Computed values

With DFT (r2SCAN), we obtain for Pd3Au4 in C2/m a theoretical density of 16.06 g/cm3, an E_compound − E_competing phases of 2 meV/atom, a cohesion energy of 3.82 eV per atom and a DOS(EF) of 0.32 per eV per atom.